DFT results

MACE-MPA-0+D3(BJ) (machine-learned potential) gives La2O6PbZn (space group P4/mmm, no. 123) a V/N of 14 Å^3/atom.
PBEsol predicts that Cr3O8Si (space group Pmmm, no. 47) ([001] axis strained by +2.4%, remaining dimensions unchanged) has a DOS within ~0.4 eV of E_F of 0.334 states/eV per atom, a spin polarisation near the Fermi level of 98.51 % and a maximum site-projected spin moment of 2.137 μ_B.